Simulation summary

According to r2SCAN, L12-ordered Mn$_3$Ir has an abs. cross section per particle volume (small sphere in water, 400–700 nm) of 11 μm²/μm³ and an abs. cross section per particle volume (small sphere in water, 700–1350 nm) of 3.3 μm²/μm³.
At the r2SCAN level, YNi$_6$Ge$_4$ in P$\bar{6}$m2 shows an abs. cross section per particle volume (small sphere in water, 400–700 nm) of 16 μm²/μm³ and an abs. cross section per particle volume (small sphere in water, 700–1350 nm) of 5.9 μm²/μm³.
According to r2SCAN, Sc$_2$Pd$_3$Cu$_2$ in C2/m has an abs. cross section per particle volume (small sphere in water, 400–700 nm) of 15 μm²/μm³ and an abs. cross section per particle volume (small sphere in water, 700–1350 nm) of 6.4 μm²/μm³.
At the r2SCAN level, La$_2$Rh$_4$P$_3$ in I$\bar{4}$m2 shows an abs. cross section per particle volume (small sphere in water, 400–700 nm) of 15 μm²/μm³ and an abs. cross section per particle volume (small sphere in water, 700–1350 nm) of 5.6 μm²/μm³.